Simulation summary

Compound & Space group & Functional & Result \\
\hline
K5AgBi2 & R-3m & r²SCAN with spin–orbit coupling & spin splitting ΔEVB 0.00 meV; k-linear spin-splitting coefficient of the valence band 0.00 eV Å; SOC-induced conduction-band spin splitting 0.00 meV; spin-splitting parameter α of the conduction band 0.00 eV Å \\
MnCu4Zn & P4/mmm & r²SCAN & formation energy from the elements 0.0 eV/atom \\
C14H10F3NO & P-1 & r²SCAN+rVV10 & electric field gradient Vzz at O -15.3 ×10²¹ V/m²; asymmetry parameter η of the O EFG tensor 0.25; abs(CQ) for O 9.48 MHz; highest zero-field quadrupole resonance frequency of the O nuclei 2.81 MHz; electric field gradient Vzz at N -7.17 ×10²¹ V/m²; asymmetry parameter η of the N EFG tensor 0.24 \\
RbHgScCl6 & P-31c & r²SCAN+rVV10 & average net Bader charge per Rb atom 0.89 e; average net Bader charge per Hg atom 0.98 e; average net Bader charge per Sc atom 2.03 e; average net Bader charge per Cl atom -0.65 e \\
ZrNi4As2 & P42/mnm & r²SCAN & net magnetic moment μ 0.1 μ_B/atom \\
Hf2AuSi2 & P4/mbm & r²SCAN & bulk modulus 159 GPa \\
Rb2Y2NpO6 & C2/m & r²SCAN & V/N 19 Å^3/atom \\
AgAu2PS4 & I222 & r²SCAN+rVV10 & intralayer electron effective mass 0.55 m_e; m*_DOS (electrons) 1.1 m_e; effective conduction band density of states (300 K) 3e+19 cm⁻³; energy separation to the next conduction band 0.84 eV; hole effective mass mp* 0.48 m_e; hole mass mh along the layers 0.43 m_e \\